First-principles data

Calculations on Pb3STe2 (10-10) (P-3m1, no. 164) (t_film = 11.7 Å) with PBE yield a surface formation energy of 0.33 J/m2.
With SevenNet-l3i5 (machine-learned potential), we obtain for wurtzite zinc telluride (11-20) (P63mc, no. 186) (t_film = 8.7 Å) a surface formation energy of 0.19 J/m2. In the lab, ZnTe (F-43m) shows a surface energy of 0.56 J/m² ((110) face, fracture energy, fracture experiments).